Relaxed structures from a DFT study of the reaction As(CH3)3(g) → As(CH3)2* + CH3* (dissociative adsorption; As(CH3)2 goes to the As atom and CH3 to the Al atom) at two bonded surface atoms (bare Al and bare As) on clean AlAs(110)

They can include metastable forms, forms that only their symmetry keeps from distorting, and reference structures, such as a clean host or a free molecule. Many lattices were held, and may come from another functional. Learned potentials proposed many of the starting structures, and made any amorphous part.

A free molecule (1 As, 3 C and 9 H atoms), relaxed in r2SCAN+rVV10:
13
pbc="F F F"
As -0.601 -0.738 0.446
C -0.554 -0.539 -1.513
H -1.559 -0.324 -1.878
H 0.12 0.27 -1.804
H -0.213 -1.473 -1.961
C 1.35 -0.728 0.715
H 1.57 -0.625 1.779
H 1.768 -1.673 0.364
H 1.811 0.097 0.167
C -0.879 1.167 0.858
H -0.719 1.331 1.925
H -0.188 1.791 0.287
H -1.905 1.445 0.614

A slab (30 Al, 31 As, 3 C and 21 H atoms), relaxed in r2SCAN+rVV10 with the first 24 atoms held:
85
Lattice="12.0183 0 0 0 11.331 0 0 0 27.5" pbc="T T F"
H 0 0.912 6
H 4.006 0.912 6
H 8.012 0.912 6
H 2.003 3.366 6.041
H 6.009 3.366 6.041
H 10.015 3.366 6.041
H 0 6.578 6
H 4.006 6.578 6
H 8.012 6.578 6
H 2.003 9.031 6.041
H 6.009 9.031 6.041
H 10.015 9.031 6.041
Al 0 0 7.29
Al 4.006 0 7.29
Al 8.012 0 7.29
As 2.003 4.249 7.29
As 6.009 4.249 7.29
As 10.015 4.249 7.29
Al 0 5.665 7.29
Al 4.006 5.665 7.29
Al 8.012 5.665 7.29
As 2.003 9.915 7.29
As 6.009 9.915 7.29
As 10.015 9.915 7.29
As 0 1.348 9.313
As 4.008 1.346 9.314
As 8.013 1.347 9.315
Al 2.004 2.761 9.261
Al 6.01 2.761 9.264
Al 10.016 2.763 9.267
As 0 7.003 9.325
As 4.008 7.015 9.315
As 8.014 7.011 9.315
Al 1.999 8.421 9.261
Al 6.013 8.423 9.261
Al 10.02 8.421 9.261
As 2.004 4.162 11.282
As 6.008 4.162 11.292
As 10.014 4.161 11.297
Al -0.001 5.587 11.315
Al 4.004 5.59 11.288
Al 8.014 5.589 11.289
As 2.003 9.819 11.291
As 6.017 9.813 11.295
As 10.017 9.815 11.291
Al 4.014 11.236 11.273
Al 8.017 11.248 11.282
Al 12.016 11.246 11.277
As 4.013 1.35 13.262
As 8.023 1.369 13.275
As 12.013 1.373 13.263
Al 2.01 2.772 13.334
As 0.004 6.997 13.325
As 4.001 7.022 13.303
As 8.018 7.023 13.299
Al 6.013 2.776 13.357
Al 10.022 2.809 13.382
Al 1.984 8.436 13.358
Al 6.009 8.437 13.37
Al 10.033 8.434 13.36
Al 4.013 5.137 14.818
Al 8.035 5.16 14.84
Al 4.009 10.849 14.818
Al 7.995 10.853 14.815
Al 12.003 10.864 14.805
Al 0.036 5.354 15.138
As 2.03 3.952 15.45
As 6.025 3.997 15.493
As 10.03 4.012 15.51
As 1.989 9.705 15.478
As 6.003 9.677 15.504
As 10.003 9.697 15.478
H 2.646 7.426 17.334
As 0.377 6.326 17.483
H 2.782 5.734 17.913
H 11.831 8.744 17.883
C 2.222 6.667 17.994
H 10.4 7.727 18.141
C 11.471 7.813 18.321
H 0.466 3.975 18.371
H 10.88 4.685 18.659
C 11.953 4.871 18.696
H 2.237 7.023 19.026
H 11.682 7.788 19.392
H 0.24 5.145 19.707

A slab (30 Al, 31 As, 3 C and 21 H atoms), relaxed in r2SCAN+rVV10 with the first 24 atoms held:
85
Lattice="12.0183 0 0 0 11.331 0 0 0 27.5" pbc="T T F"
H 0 0.912 6
H 4.006 0.912 6
H 8.012 0.912 6
H 2.003 3.366 6.041
H 6.009 3.366 6.041
H 10.015 3.366 6.041
H 0 6.578 6
H 4.006 6.578 6
H 8.012 6.578 6
H 2.003 9.031 6.041
H 6.009 9.031 6.041
H 10.015 9.031 6.041
Al 0 0 7.29
Al 4.006 0 7.29
Al 8.012 0 7.29
As 2.003 4.249 7.29
As 6.009 4.249 7.29
As 10.015 4.249 7.29
Al 0 5.665 7.29
Al 4.006 5.665 7.29
Al 8.012 5.665 7.29
As 2.003 9.915 7.29
As 6.009 9.915 7.29
As 10.015 9.915 7.29
As 0.001 1.348 9.313
As 4.008 1.347 9.318
As 8.01 1.351 9.311
Al 2.005 2.759 9.265
Al 6.009 2.764 9.263
Al 10.014 2.759 9.261
As 0.003 7.015 9.31
As 4.006 6.996 9.331
As 8.01 7.01 9.316
Al 2.014 8.422 9.26
Al 6.003 8.421 9.261
Al 10.012 8.422 9.259
As 2.007 4.164 11.3
As 6.012 4.154 11.29
As 10.012 4.159 11.291
Al 4.022 5.587 11.329
Al 8.007 5.59 11.293
Al 12.013 5.582 11.274
As 2.008 9.819 11.289
As 6.015 9.821 11.288
As 10.003 9.827 11.28
Al 4.012 11.244 11.285
Al 12.016 11.236 11.27
Al 8.008 11.261 11.281
As 12.014 7.075 13.238
As 4.035 1.343 13.304
As 12 1.336 13.271
As 8.003 1.372 13.281
Al 2.008 2.696 13.294
As 4.022 6.973 13.333
As 8.007 7.025 13.299
Al 6.01 2.825 13.387
Al 10.013 2.783 13.358
Al 2.06 8.429 13.354
Al 5.985 8.437 13.356
Al 9.993 8.468 13.356
Al 11.882 5.275 14.799
Al 0 10.829 14.837
Al 4.019 10.798 14.823
Al 8.013 10.854 14.826
Al 7.969 5.172 14.858
As 2.018 4.241 15.23
Al 4.155 5.617 15.404
As 6.012 4 15.505
As 9.991 4.017 15.506
As 2.004 9.651 15.479
As 6.029 9.667 15.499
As 10.01 9.676 15.503
H 1.243 1.042 16.394
H 11.693 1.911 16.658
H 3.664 1.838 16.83
C 0.651 1.658 17.077
C 3.98 6.58 17.097
H 3.076 7.197 17.128
H 4.837 7.239 17.272
As 1.648 3.313 17.48
C 3.39 2.419 17.713
H 4.168 3.157 17.907
H 3.931 5.873 17.935
H 0.518 1.116 18.017
H 3.297 1.754 18.576

A slab (30 Al, 31 As, 3 C and 21 H atoms), relaxed in r2SCAN+rVV10 with the first 24 atoms held:
85
Lattice="12.0183 0 0 0 11.331 0 0 0 27.5" pbc="T T F"
H 0 0.912 6
H 4.006 0.912 6
H 8.012 0.912 6
H 2.003 3.366 6.041
H 6.009 3.366 6.041
H 10.015 3.366 6.041
H 0 6.578 6
H 4.006 6.578 6
H 8.012 6.578 6
H 2.003 9.031 6.041
H 6.009 9.031 6.041
H 10.015 9.031 6.041
Al 0 0 7.29
Al 4.006 0 7.29
Al 8.012 0 7.29
As 2.003 4.249 7.29
As 6.009 4.249 7.29
As 10.015 4.249 7.29
Al 0 5.665 7.29
Al 4.006 5.665 7.29
Al 8.012 5.665 7.29
As 2.003 9.915 7.29
As 6.009 9.915 7.29
As 10.015 9.915 7.29
As 4.007 1.348 9.312
As 8.012 1.347 9.315
As 12.017 1.346 9.313
Al 2.003 2.761 9.262
Al 6.01 2.764 9.268
Al 10.015 2.762 9.265
As -0.001 7.014 9.315
As 4.006 7.002 9.325
As 8.011 7.01 9.315
Al 2.008 8.421 9.262
Al 6.005 8.42 9.26
Al 10.012 8.423 9.262
As 2.002 4.161 11.284
As 6.01 4.162 11.296
As 10.017 4.161 11.294
Al 0.002 5.59 11.29
Al 4.006 5.586 11.315
Al 8.012 5.589 11.291
As 2.003 9.819 11.291
As 6.007 9.815 11.288
As 10.008 9.812 11.296
Al 4.009 11.247 11.276
Al 8.008 11.247 11.282
Al 12.011 11.237 11.274
As 4.014 1.374 13.263
As 8.003 1.371 13.273
As 12.017 1.352 13.261
Al 2.001 2.776 13.339
As 0.006 7.021 13.306
As 4.002 6.999 13.324
As 8.007 7.021 13.302
Al 6.004 2.811 13.382
Al 10.014 2.775 13.358
Al 2.022 8.437 13.357
Al 5.993 8.433 13.357
Al 10.016 8.435 13.371
Al 12.012 5.137 14.823
Al 7.991 5.158 14.845
Al -0.001 10.851 14.819
Al 4.022 10.865 14.805
Al 8.032 10.856 14.814
Al 3.97 5.364 15.143
As 1.979 3.957 15.458
As 5.993 4.015 15.511
As 10.002 3.994 15.496
As 2.018 9.705 15.479
As 6.023 9.699 15.471
As 10.023 9.679 15.502
H 1.358 7.42 17.372
As 3.644 6.358 17.484
H 1.253 5.723 17.939
H 4.143 8.794 17.86
C 1.8 6.663 18.021
H 5.606 7.824 18.117
C 4.534 7.879 18.303
H 3.638 4.015 18.402
H 5.223 4.777 18.654
C 4.145 4.931 18.707
H 1.793 7.013 19.055
H 4.328 7.855 19.375
H 3.849 5.209 19.72

A slab (30 Al, 31 As, 3 C and 21 H atoms), relaxed in r2SCAN+rVV10 with the first 24 atoms held:
85
Lattice="12.0183 0 0 0 11.331 0 0 0 27.5" pbc="T T F"
H 0 0.912 6
H 4.006 0.912 6
H 8.012 0.912 6
H 2.003 3.366 6.041
H 6.009 3.366 6.041
H 10.015 3.366 6.041
H 0 6.578 6
H 4.006 6.578 6
H 8.012 6.578 6
H 2.003 9.031 6.041
H 6.009 9.031 6.041
H 10.015 9.031 6.041
Al 0 0 7.29
Al 4.006 0 7.29
Al 8.012 0 7.29
As 2.003 4.249 7.29
As 6.009 4.249 7.29
As 10.015 4.249 7.29
Al 0 5.665 7.29
Al 4.006 5.665 7.29
Al 8.012 5.665 7.29
As 2.003 9.915 7.29
As 6.009 9.915 7.29
As 10.015 9.915 7.29
As -0.001 1.346 9.313
As 4.007 1.348 9.312
As 8.012 1.347 9.315
Al 2.003 2.761 9.262
Al 6.009 2.764 9.268
Al 10.015 2.761 9.265
As -0.001 7.014 9.315
As 4.006 7.002 9.326
As 8.01 7.01 9.315
Al 2.008 8.421 9.262
Al 6.005 8.42 9.26
Al 10.012 8.423 9.262
As 2.001 4.161 11.284
As 6.01 4.163 11.296
As 10.017 4.161 11.294
Al 0.002 5.591 11.289
Al 4.005 5.587 11.315
Al 8.012 5.588 11.291
As 2.002 9.82 11.291
As 6.006 9.816 11.288
As 10.007 9.812 11.296
Al 4.008 11.248 11.277
Al 8.007 11.248 11.282
Al 12.01 11.237 11.274
As 4.013 1.376 13.263
As 8.002 1.372 13.273
As 12.015 1.353 13.261
Al 1.999 2.777 13.34
As 0.005 7.022 13.304
As 4.002 6.999 13.324
As 8.006 7.021 13.301
Al 6.003 2.813 13.382
Al 10.013 2.776 13.358
Al 2.021 8.437 13.357
Al 5.992 8.434 13.356
Al 10.015 8.436 13.37
Al 12.011 5.139 14.822
Al 7.99 5.16 14.844
Al 4.022 10.866 14.803
Al 8.032 10.857 14.812
Al 12.016 10.852 14.817
Al 3.969 5.364 15.144
As 1.977 3.96 15.457
As 5.993 4.016 15.512
As 10.001 3.996 15.496
As 2.018 9.707 15.477
As 6.024 9.701 15.469
As 10.023 9.679 15.502
H 1.382 7.475 17.392
As 3.647 6.365 17.485
H 1.242 5.766 17.912
H 4.178 8.792 17.859
C 1.808 6.693 18.021
H 5.632 7.806 18.098
C 4.564 7.872 18.298
H 3.608 4.022 18.405
H 5.199 4.766 18.671
C 4.122 4.933 18.712
H 1.803 7.012 19.066
H 4.37 7.85 19.372
H 3.819 5.215 19.722
